Calculated properties

When a pair made of Al at the Hf position and W at the Hf position (Al_{Hf}–W_{Hf}) in ordered Hf0.5Zr0.5O2 (Pc) (polar orthorhombic phase, Hf and Zr in alternate (001) planes, charge 0, spin 1/2, about C1 symmetry, nucleus: W with 7 O at 1.89 to 2.29 Å, part of the defect and with the most spin) is calculated with HSE06 (remark: transition-metal guests' couplings missed their lab check; the orbital term is left out, and may be large; the isotropic part lacks core polarization; in a test radical the isotropic part was over 25% off the all-electron value), the axial ¹⁸³W hyperfine coupling b (A∥ = a + 2b) is -35.7 MHz.